First-principles data

With r²SCAN, we obtain for a Si dangling bond (backed by three Si, a model of the Pb1 centre) near the interface of SiO$_2$/Si(001) interface (model 2) (1.1 Å into the Si from interface 2, total charge 0, reaction: Si• + H2O → Si-OH + H) (remark: one path at one site in one model; the released atom ends up bonded, not free; not checked against measurements) an energy of the reaction-path starting point relative to the neutral dangling bond and H$_2$O at infinite separation of 0.00 eV, a transition-state energy relative to the isolated neutral dangling bond and gas-phase H$_2$O of 0.83 eV and a final-state energy relative to the isolated neutral dangling bond and gas-phase H$_2$O of 0.11 eV.